## Fm-3m PrH2(111) on R-3m GeSb2Te4(0001)
r²SCAN+rVV10 results
remark: this method failed a lab check: work of separation
ideal work of separation (W_sep): 1.01 J/m2

## Pm-3m PbTiO3(100)/I-4 Cu2ZnSnS4(100) interface
r²SCAN+rVV10 results
minimum interfacial distance: 2.68 Å

## V4C in I41/amd
r²SCAN+rVV10 results
DFT (r2SCAN+rVV10) work of adhesion to the magnesium (0001) surface: 2.86 J/m2
Wad/W_coh with Mg(0001) (r²SCAN+rVV10): 2.018

## P63/m Ba4Ta2O9(0001)/P63/mmc K3Bi(0001) interface
r²SCAN+rVV10 with HSE06 band edges results
valence-band offset (Ba4Ta2O9 minus K3Bi): -2.64 eV
conduction-band offset (Ba4Ta2O9 minus K3Bi): 2.79 eV